First-principles data

- rhombohedral Fe2CoNi (space group R3m), (11-20) face, 4.9 Å thick: DFT (PBEsol) (remark: doubtful: the cells may differ in a second way, such as a distortion that only some of them made, so their differences needn't come from the stated change) γ_surf 2.68 J m-2
- tetragonal Hf5Co4Pd (space group P4/mmm), (101) face, 9.2 Å thick: r2SCAN+rVV10 (remark: doubtful: it includes the strain energy of another functional's geometry) γ_surf 2.74 J m-2